Calculated properties

## FeGa$_8$Si$_7$O$_{28}$ (#1)
r²SCAN results
energy of formation: -2.43 eV per atom

## Ti$_2$Si$_2$O$_7$ (#12)
r2SCAN+rVV10 results
energy of formation: -3.10 eV per atom